First-principles data

NbNi (P4/mmm), (110) surface, 13.4 Å film by DFT (LDA) => D(E) averaged from about 0.2 eV below to about 0.2 eV above E$_F$ 1.018 states/eV per atom